At the DFT-r2SCAN level, SrMgPt (Pnma, No. 62) shows a formation energy of -0.79 eV/atom. According to DFT-HSE06, perovskite GdTiO$_3$ has a highest vibration at Γ, without the longitudinal shift, in HSE06 of 675 cm⁻¹, a scattering efficiency of the strongest Raman line above 50 cm⁻¹ in HSE06 of 415.0 10⁻⁹ per cm and steradian, a scattering efficiency of all the Raman lines above 50 cm⁻¹, longitudinal ones aside, in HSE06 of 1676.0 10⁻⁹ per cm and steradian, a share of the strongest Raman line in the spectrum's area, in HSE06 of 25 % and a frequency of the strongest Raman line in HSE06 of 636 cm⁻¹.